First-principles data

r²SCAN+rVV10 gives Cs3Sm3NpS8 (R-3m) (remark: 4f levels left out) an energy above hull of 0.0 meV/atom, a density of 4.71 g/cm³ and a net moment without 4f moments of 0.00 μB per formula unit.